Calculations on an additional iridium atom in the amorphous La2Hf2O7 matrix (Fermi level in the centre of the gap) with HSE06 on r2SCAN geometries (remark: not checked against measurements; a learned potential made the glass) yield an energetically favored charge state of 1 e.
Calculations on a short-circuited CoSi2(001)/ZrO2(001)/CoSi2(001) capacitor with a ferroelectric Pca2_1 film and Co-terminated electrodes (film thickness 8 cation planes, fluorite-structured CoSi2 strained in-plane to match the film, atomically sharp interfaces, single-domain state, P measured from cubic fluorite) with RPBE on r2SCAN+rVV10 geometries (remark: the same calculation in HSE06 missed its lab check) yield an electron Schottky barrier height with polarization pointing away from the interface of 1.13 eV, a Φn (P pointing toward the interface) of 2.57 eV and a depth of the valence-band maximum below the electrode Fermi level (P toward the interface) of 1.39 eV.
With r2SCAN meta-GGA, we obtain for cleavage through a sheet of Al on Ru sites in the (0001) plane of Ru (space group P63/mmc) (5.26 Al per nm² or 1 per 3 primitive cells of the plane, neutral cell, cut between atomic planes 2.13 Å apart) a cleavage stress σ at an opening of 2.2 Å (unrelaxed) of 6.16 GPa.
Calculations on oxygen vacancy with incorporated nitrogen near the interface between amorphous Al2O3 and the amorphous InGaZnO4 beneath it (2.4 Å from interface 1 on the amorphous InGaZnO4 side) with HSE06 hybrid DFT (remark: one site in one model; the defect moves or rebonds away from this site; this method missed its lab check) yield an isotropic N-14 hyperfine coupling constant of the atom with the largest spin density, charge state +4 of 43.4 MHz.